crystal  space group  method  result
PdRh2Te6  C2/m  r2SCAN+rVV10  ε2^inter(3 eV) 15; ε2^inter(5 eV) 6.1
BaAg4  Fmmm, orthorhombic  DFT-r2SCAN  ε2^inter(3 eV) 3.5; ε2^inter(5 eV) 4.3
Hf4InSiC2  P-6m2, hexagonal  DFT-r2SCAN  ε2^inter(3 eV) 12; ε2^inter(5 eV) 8.5
LaZrS3  Cmcm, orthorhombic  DFT-r2SCAN  ε2^inter(0.5 eV) 2.1; ε2^inter(0.75 eV) 3.9; ε2^inter(1 eV) 4.6; ε2^inter(1.25 eV) 5.3; ε2^inter(1.5 eV) 7.1; ε2^inter(2 eV) 3.0
SrPd4In6  I-42m, tetragonal  DFT-r2SCAN  ε2^inter(0.5 eV) 52; ε2^inter(0.75 eV) 29; ε2^inter(1 eV) 19; ε2^inter(1.25 eV) 32; ε2^inter(1.5 eV) 28; ε2^inter(2 eV) 23
Sr2ZnAl2  C2/m, monoclinic  DFT-r2SCAN  ε2^inter(0.5 eV) 53; ε2^inter(0.75 eV) 31; ε2^inter(1 eV) 27; ε2^inter(1.25 eV) 26; ε2^inter(1.5 eV) 23; ε2^inter(2 eV) 15
Ba2Pd4SnAs3  P-4m2, tetragonal  DFT-r2SCAN  ε2^inter(3 eV) 6.3; ε2^inter(5 eV) 7.2
Sr2AgSn3  Cm, monoclinic  DFT-r2SCAN  ε2^inter(3 eV) 14; ε2^inter(5 eV) 4.5
VGe2 (vanadium digermanide)  I4/mmm, tetragonal  DFT-r2SCAN  ε2^inter(0.5 eV) 25; ε2^inter(0.75 eV) 26; ε2^inter(1 eV) 23; ε2^inter(1.25 eV) 18; ε2^inter(1.5 eV) 33; ε2^inter(2 eV) 22
ordered RuSn0.5Si0.5  P4/mmm, tetragonal  DFT-r2SCAN  ε2^inter(0.5 eV) 44; ε2^inter(0.75 eV) 19; ε2^inter(1 eV) 15; ε2^inter(1.25 eV) 17; ε2^inter(1.5 eV) 16; ε2^inter(2 eV) 19
ordered Hf0.5Ti2.5Ru2  P4/mmm, tetragonal  DFT-r2SCAN  ε2^inter(0.5 eV) 75; ε2^inter(0.75 eV) 34; ε2^inter(1 eV) 33; ε2^inter(1.25 eV) 28; ε2^inter(1.5 eV) 24; ε2^inter(2 eV) 34
TaNb4Cu4Si4  I4/m  DFT-r2SCAN  ε2^inter(0.5 eV) 53; ε2^inter(0.75 eV) 44; ε2^inter(1 eV) 35; ε2^inter(1.25 eV) 34; ε2^inter(1.5 eV) 29; ε2^inter(2 eV) 20